Calculated properties

With GGA-PBEsol, we obtain for a (10$\bar{1}$0)-oriented film of CrRh$_{2}$ (~12 Å thick, outermost Rh replaced by Pd) a mean distance to the nearest neighbour of 2.500 Å, a height between the outermost atoms of 10.67 Å and a distance from a replaced site to the nearest atom of the rest of the film of 2.570 Å. Calculations on a neutral Y interstitial in YScRuAg in P4mm (32-atom host supercell, chemical potentials taken from the elemental phases) with GGA-PBEsol yield a defect formation energy of 4.67 eV. With HSE06 hybrid DFT, we obtain for WAl$_{3}$ in I4/mmm a theoretical band gap of 0.00 eV. With HISS, we obtain for Mg$_{9}$Zr$_{3}$Zn$_{2}$Cu$_{22}$ in Cm (closely spaced dopants) a density of states within about 0.4 eV of the Fermi level of 0.318 states/eV per atom. With N12, we obtain for a (10$\bar{1}$0)-oriented surface of Sc$_{4}$IrCu$_{2}$Zn in R$\bar{3}$m (4.0 Å slab) a density of states within about 0.2 eV of the Fermi level of 1.069 states/eV per atom. Calculations on a two-dimensional crystal of SrBi$_{2}$O$_{4}$ in R$\bar{3}$m (layer number N = 1) with rVV10 yield an electron affinity of 1.87 eV. With r2SCAN+D4, we obtain for a (1 1 0)-oriented surface of InGaNAs in Pmc2$_{1}$ (9.9 Å slab) a surface energy of 0.84 J/m². With GGA-PBEsol, we obtain for CuMoO4 in Cmcm a bulk modulus of 69 GPa. In the lab, CuMoO4 (α, P-1) shows a bulk modulus of 67 GPa (powder, second-order Birch-Murnaghan fit, B0' fixed at 4, high-pressure XRD). Calculations on a (1 1 0)-oriented surface of Mg$_{2}$SSe in I$\bar{4}$2d (6.1 Å slab) with HISS yield a theoretical smallest direct gap of 4.210 eV. With GGA-PBEsol, we obtain for GeSi7 in P1 a lattice constant a of 3.872 Å, a lattice constant b of 8.639 Å and a lattice constant c of 10.23 Å. With r2SCAN meta-GGA, we obtain for a neutral O interstitial in Ga$_{6}$As$_{5}$Sb in P3m1 (36-atom host supercell) a largest shift of a host atom of 0.575 Å. Calculations on Ge substituting for Si (site 5 of 5) in HfCo$_{2}$NiSi$_{5}$ in P3m1 (1 of 20 replaced) with HSE06 hybrid DFT yield a substitution energy of 0.49 eV. Calculations on V2In in I4/mmm with HSE06 hybrid DFT yield a theoretical band gap of 0.00 eV. With r2SCAN meta-GGA, we obtain for a neutral vacant Ge site (site 3 of 4) in Pt$_{4}$Ni$_{4}$Ge$_{5}$Si$_{3}$ in Cm (32-atom host supercell, chemical potentials taken from the elemental phases) a defect formation energy of 1.03 eV. Calculations on a (001)-oriented film of Zr$_{3}$NbBi (thickness ≈ 11 Å, indices referred to the ordered cell, Sb substituted for the outermost Bi) with DFT-LDA yield a work function of 4.46 eV. Calculations on a neutral Ni vacancy (6-fold site) in PtNi5Se8 in I-4m2 (28-atom cell) with r2SCAN meta-GGA yield a density of states within about 0.4 eV of the Fermi level of 0.589 states/eV per atom. Calculations on Ca$_{2}$MgAg$_{4}$Al$_{3}$ in P$\bar{4}$m2 with PET-OMat-S (machine-learned potential) yield an energy of formation of -0.26 eV per atom. Calculations on TiNb2Si5Ge in C2 with r2SCAN meta-GGA yield a density of 5.629 g/cm³, a mean distance to the nearest neighbour of 2.581 Å, a lattice constant a of 4.784 Å, a lattice constant b of 8.329 Å, a lattice constant c of 6.614 Å and a β of the conventional cell of 90.06 °. Calculations on Li substituting for Pd (site 2 of 2) in TiAl3-type VPd$_{3}$ (1 of 24 replaced) with r2SCAN meta-GGA (remark: doubtful) yield a net spin moment of the cell of 10.96 μB. Calculations on Ge substituting for N (site 5 of 6) in BaN$_{6}$ in P2$_{1}$/m (1 of 48 replaced) with r2SCAN+rVV10 (remark: doubtful: this method may have relaxed the cell to another structure than the given one) yield a substitution energy of 3.97 eV. Calculations on H substituting for O (4-fold site) in InVO$_{4}$-V (1 of 32 replaced) with HSE06 hybrid DFT (remark: doubtful: the cells may differ in a second way, such as a distortion that only some of them made, so their differences needn't come from the stated change) yield a theoretical widest gap near the Fermi level of 2.525 eV and a theoretical gap between filled and empty levels of 2.525 eV. Calculations on a (0 0 1)-oriented surface of Rb$_{2}$PdH$_{2}$ in I4/mmm (12.7 Å slab) with HSE06 hybrid DFT (remark: doubtful: it includes the strain energy of another functional's geometry) yield a surface energy of 0.08 J/m². Calculations on N substituting for S in AuGaS2 in R-3m (1 in 14) with HSE06 hybrid DFT yield a theoretical widest gap near the Fermi level of 1.526 eV and a theoretical gap between filled and empty levels of 0.000 eV. Calculations on Al4Te3S in Pm-3m with GGA-PBEsol yield a bulk modulus of 63 GPa. With WC, we obtain for Ni3Cu3S8 in R-3m a density of states within about 0.4 eV of the Fermi level of 0.656 states/eV per atom. Calculations on the (11-20) surface of InBiTe2 in R-3m (9.0 Å film) with vdW-DF-cx (remark: doubtful: it includes the strain energy of another functional's geometry) yield a surface energy of 0.45 J/m². Calculations on Cr substituting for Fe in full-Heusler FeCo$_{2}$Ge (1 of 8 replaced) with PET-OMat-S (machine-learned potential) yield a substitution energy of 0.21 eV. With GGA-PBEsol, we obtain for a neutral Si interstitial in Zr$_{2}$IrPt$_{3}$Si$_{4}$ in P$\bar{4}$m2 (40-atom host supercell) a density of states within about 0.4 eV of the Fermi level of 0.302 states/eV per atom. With TM, we obtain for Fe substituting for Ta (site 1 of 2) in 6R-TaS$_{2}$ (1 of 8 replaced) a density of states within about 0.4 eV of the Fermi level of 0.427 states/eV per atom. Calculations on TlAlPo$_{2}$ in I4/mcm with DFT-LDA (remark: doubtful: it includes the strain energy of another functional's geometry) yield an energy of formation of -0.20 eV per atom. With r2SCAN meta-GGA, we obtain for a neutral vacant Rh site in Li$_{2}$CuRhO$_{4}$ in P2/m (32-atom host supercell) a mean outward shift of the defect site's first shell of neighbours of 0.235 Å and a largest shift of a host atom of 0.508 Å. With HSE06 hybrid DFT, we obtain for a neutral B interstitial in Sr2Pd5P2 in P4/mmm (36-atom cell) a density of states within about 0.4 eV of the Fermi level of 0.242 states/eV per atom.